Simulation summary

| formula | space group | case | functional | RMS displacement of Ni along one axis at 298 K (r2SCAN) [Å] |
|---|---|---|---|---|
| orthorhombic Ga4NiLu | Cmcm | element: Ni | r2SCAN, harmonic | 0.081 |
| orthorhombic Be2NiCo2B | Cmcm | element: Ni | r2SCAN, harmonic | 0.055 |